Calculations on Mo(NMe2)4 adsorbed on bare θ-TaN(0001), ending in Ta (associative (non-dissociative) adsorption at 1.12 nm⁻²) with r2SCAN+rVV10 (remark: the program warned about an electronic state; partly dissociated, with a bond stretched by over 18%; the surface is metastable, as it has a lower form; at best metastable, as a reacted form is lower in r2SCAN+rVV10) yield a largest change in C-N bond length on adsorption of 0.027 Å.